Simulation summary

crystal, space group, functional, result
Fe8Ir, R-3, "r²SCAN, from the optical spectrum", plasma energy of the free electrons 4.75 eV
CaMg2As2, P-3m1, r²SCAN, lattice thermal conductivity in its best direction at 300 K by the Boltzmann equation in r2SCAN 7.32 W/(m K)